compound  symmetry  case  theory  hole effective mass (harmonic mean over directions) [m_e]
CdScInO4  R3m  uniaxial [0001] strain of +3%, laterally clamped  r²SCAN  2.265